## tetragonal BaNb4O6 [No. 123]
vdW-DF3-opt2 results
N(E) within ~0.4 eV of E_F: 0.269 states/eV per atom

## cubic Hf4GaSe8 [No. 216], on the lattice of Hf4GaS8
HSE06 results
N(E) within ~0.4 eV of E_F: 0.288 states/eV per atom

## Ba3CaTe2Se2 [Imm2]
r2SCAN results
volume: 38 A^3/atom

## rhombohedral Sn3Cu2AgS8 [No. 166]
HSE06 results
volume: 22 A^3/atom

## monoclinic BaSr2S3 [No. 15]
r2SCAN results
remark: doubtful
CBM effective mass: 0.44 m0

## triclinic C11H17NSe3 [No. 1]
HISS results
CBM effective mass: 3.32 m0

## rhombohedral Mg2HgZnS4 [No. 160]
PBEsol results
calculated lowest direct band-gap energy E_dir: 1.062 eV

## monoclinic K2TlInSb2 [No. 8]
LDA results
remark: without LO-TO splitting
highest optical phonon frequency at Γ: 155 1/cm

## UPt4B [P6/mmm]
r2SCAN results
remark: doubtful: the cells may be in different spin or electronic states, so their differences needn't come from the stated change
total magnetic moment per atom: 0.4 μB per atom

## trigonal Zr2N2Te [No. 164]
MACE-MPA-0 (machine-learned potential) results
volume: 17 A^3/atom

## trigonal Sn6SiC [No. 156]
mBEEF results
formation enthalpy: 0.5 eV per atom

## monoclinic Ba2Zn2Ge [No. 15], on the lattice of Ba2Zn2Sn
r2SCAN results
remark: doubtful
N(E) within ~0.2 eV of E_F: 0.620 states/eV per atom